First-principles data

NbTe<sub>2</sub> (R3m) by HSE06 hybrid DFT => computed E<sub>g</sub> (1L) 0.42 eV